Simulation summary

crystal; space group; system; method; remark; average electron effective mass [mₑ]; experiment
cristobalite-type BPO4; I-4; -; WC; -; 0.58; -
WO3; P-421m; +1.2% biaxial strain in the (001) plane; BLYP; doubtful; 0.41; unstrained WO3 (P21/c): electron mass 0.9 m_e (298 K, approximate value)
La2ScYO6; P4/mmm; -; PBEsol; -; 0.78; -
ordered Hf0.5Zr0.25Ti0.25O2; Pmm2; at 5 GPa; PBE; doubtful: the differences between the cells may be largely numerical noise or rounding; 1.29; -
Sc2TaNbO8; I-4; -3% biaxial strain in the (001) plane; r2SCAN+D3(BJ)-ATM; -; 3.11; -
Pb2Zn3S4Se; R3m; -; LDA; doubtful: the gap is so narrow that the bands may be inverted; 0.51; -
TlBiI4; Cmmm; -; PBEsol; -; 0.29; -
α-SnSe; Pnma; +2.4% biaxial strain in the (100) plane; LDA; -; 0.20; -
AlB3N4; P-4m2; -1.5% biaxial strain in the (110) plane; r2SCAN; -; 0.45; -
KLaZr2O6; P4/mmm; -; PBEsol; -; 0.56; -
Na2TaNbO6; R3; +2% biaxial strain in the (0001) plane; AM05; -; 0.69; -
ordered K0.5Na0.5Ta0.5Nb0.5O3; Pmmm; -2.4% biaxial strain in the (100) plane; vdW-DF; -; 0.40; -